DFT results

| Crystal | Symmetry | Functional | r2SCAN-calculated lowest optical vibrational frequency at Γ (minus sign for imaginary modes) [cm⁻¹] | Highest zone-centre mode frequency from r²SCAN, neglecting LO–TO splitting [cm⁻¹] | Lowest cell-doubling phonon frequency (r2SCAN, negative if imaginary) [cm⁻¹] | r²SCAN minimum phonon frequency (negative if imaginary, otherwise set to 0) [cm⁻¹] | Highest r2SCAN phonon frequency [cm⁻¹] | ⟨ωph⟩ (r2SCAN) [cm⁻¹] |
|---|---|---|---|---|---|---|---|---|
| Cd4Ge2O7(O3) | Imm2 | r²SCAN, harmonic | 57 | 903 | 20 | 0 | 903 | 338 |
| half-Heusler TiPdSn | F-43m, No. 216 | r²SCAN, harmonic | 191 | 218 | 86 | 0 | 250 | 170 |
| LaTmO3 | Pnma, No. 62 | r²SCAN, harmonic | 77 | 636 | 37 | 0 | 636 | 275 |
| SrRh4Si3 | P2_1/m, No. 11 | r²SCAN, harmonic | 91 | 404 | 42 | 0 | 404 | 212 |